Calculated properties

We ran LDA on ScInO3 (R-3) and found that its energy of formation is -2.9 eV per atom.